trigonal CrTl2LiF6 (space group P-3m1, trigonal) by harmonic phonons (r2SCAN, with PBEsol+U's Born charges) => mean force constant of Li by r2SCAN 31 N/m, root-mean-square displacement of Li along one axis at 298 K by r2SCAN 0.174 Å